DFT results

- NiMg3 (Pm-3m): DFT-PBEsol (remark: without LO-TO splitting) highest-frequency Γ mode without LO–TO splitting 340 cm^-1